Formula	Case	Functional	Ge–Si distance for the bond formed in the reaction, in the product [angstrom]	Cl–Si distance for the bond formed in the reaction, in the product [angstrom]
Si(110) with H termination away from the reaction site	reaction GeCl4(g) → GeCl3* + Cl* (dissociative adsorption) at two bonded surface atoms (bare Si and bare Si), 1.25 nm² supercell	r²SCAN+rVV10	2.46	2.08